Calculated properties

| Formula | Case | Functional | Remark | Shortest Zr–O bond length [Å] | Longest Zr–O bond length [Å] |
|---|---|---|---|---|---|
| hydroxyl-covered monoclinic ZrO2(-111) with a bridging OH density of 4.5 × 10¹⁴ cm⁻² | surface Zr atom (bonded to 8 O; 1.9 Å below the adsorbate-free surface's top heavy atom) beside reacted B2H6 (rearranged), coverage = 0.75/nm2 | r2SCAN+rVV10 | other products may be lower | 2.08 | 2.31 |